DFT results

formula & symmetry & system & method & remark & result \\
\hline
NiZrHfP & P2$_{1}$/m & - & PBEsol & - & calculated VBM–CBM gap 0.0 eV \\
delta-TiN & - & +1% uniaxial strain parallel to [001] & LDA & without LO-TO splitting & highest-frequency Γ mode without LO–TO splitting 557 cm-1 \\